Computed values

| formula | space group | method | result |
|---|---|---|---|
| Ga₄Au₃PtBa₂ | P-4m2 | r²SCAN | unscreened Drude plasma frequency ħω_p 4.49 eV; minimum Drude plasma frequency over polarization directions 3.20 eV; energy of the lowest-lying plasmon 11.02 eV; plasmonic figure of merit −ε′/ε″ at 633 nm 0.67; solar absorptance α_s (opaque) 34 %; VLT (10 nm film) 29 % |
| NiScSi | Pnma | r²SCAN | unscreened Drude plasma frequency ħω_p 3.37 eV; minimum Drude plasma frequency over polarization directions 2.42 eV; energy of the lowest-lying plasmon 16.99 eV; solar absorptance α_s (opaque) 49 %; VLT (10 nm film) 29 %; spectral width of the indefinite-permittivity range 0.00 eV |
| Al₄RhSc₅ | P4/mmm | r²SCAN | unscreened Drude plasma frequency ħω_p 3.42 eV; minimum Drude plasma frequency over polarization directions 2.57 eV; energy of the lowest-lying plasmon 14.31 eV; plasmonic figure of merit −ε′/ε″ at 633 nm 0.05; solar absorptance α_s (opaque) 44 %; VLT (10 nm film) 19 % |
| ZnAgCa₃ | P2₁/m | r²SCAN | unscreened Drude plasma frequency ħω_p 3.51 eV; minimum Drude plasma frequency over polarization directions 2.88 eV; energy of the lowest-lying plasmon 4.10 eV; width of the transparency window above the plasmon 0.00 eV; plasmonic figure of merit −ε′/ε″ at 633 nm 1.6; solar absorptance α_s (opaque) 25 % |